Computed values

interstitial-type O defect near the boundary of non-crystalline ZrO2 on non-crystalline Al2O3, 3.2 Å into the amorphous ZrO2 from interface 2, bonded to 2 O at charge +2, bonded to 3 Zr at charge -2 by TASK (remark: one site in one model; the glass itself may hold the carrier; its depth differs with its charge; the same calculation in HSE06 missed its lab check) => transition level above valence band of amorphous ZrO2 (+2/+1) 0.72 eV